DFT results

We ran RPBE//r2SCAN+rVV10 on the removal of one surface atom as SiBr2(g) on clean p(2×2)-reconstructed Si(100) surface with asymmetric (buckled) dimers after uptake of 3.4 HBr/nm² (1.18 nm^2 surface supercell) (remark: not checked against measurements; an upper bound) and found that its removal energy (at the easiest site found, with any ligands taken from the surface) is 4.72 eV.
We ran r2SCAN+rVV10 on the removal of one surface atom as CuI2(g) on initially unpassivated copper (111) surface with iodine adsorbed to an areal density of 9.1 atoms/nm² (0.66 nm^2 surface supercell) (remark: not checked against measurements; a rebuilt layer, which a real surface needn't reach; an upper bound) and found that its removal energy (at the easiest site found, with any ligands taken from the surface) is 0.96 eV.
We ran RPBE//r2SCAN+rVV10 on the removal of one surface atom as AlI(g) on initially unpassivated aluminum (110) surface with iodine adsorbed to an areal density of 2.2 atoms/nm² (0.90 nm^2 surface supercell) (remark: not checked against measurements; an upper bound) and found that its removal energy (at the easiest site found, with any ligands taken from the surface) is 1.81 eV.
When the removal of one surface atom as SiCl4(g) on initially bare Si0.5Ge0.5(100), with buckled dimers (p(2×2)), after adsorbing 4.9 HCl per nm² (1.23 nm² cell) is calculated with r2SCAN+rVV10 (remark: not checked against measurements; a rebuilt layer, which a real surface needn't reach; an upper bound; one random arrangement of the alloy), the removal energy (at the easiest site found, with any ligands taken from the surface) is 2.69 eV.
We ran rev-vdW-DF2//r2SCAN+rVV10 on the removal of one surface atom as PtCl4(g) on initially unpassivated platinum (111) surface with chlorine adsorbed to an areal density of 11.2 atoms/nm² (0.80 nm^2 surface supercell) (remark: not checked against measurements; a rebuilt layer, which a real surface needn't reach; an upper bound) and found that its removal energy (at the easiest site found, with any ligands taken from the surface) is 2.58 eV.
When the removal of one surface atom as AlBr3(g) on HBr-treated Al₂O₃(0001) (alpha phase, bare before treatment, 2.9 molecules adsorbed per nm²) (1.37 nm^2 surface supercell) is calculated with r2SCAN+rVV10 (remark: not checked against measurements; an upper bound), the removal energy (at the easiest site found, with any ligands taken from the surface) is 7.36 eV.
When the removal of one surface atom as ZrCl4(g) on initially bare monoclinic ZrO₂ (1̄11) surface after exchanging 5.3 O nm⁻² for 2 Cl apiece (1.33 nm^2 surface supercell) is calculated with RPBE//r2SCAN+rVV10 (remark: not checked against measurements; a rebuilt layer, which a real surface needn't reach; an upper bound), the removal energy (at the easiest site found, with any ligands taken from the surface) is -0.27 eV.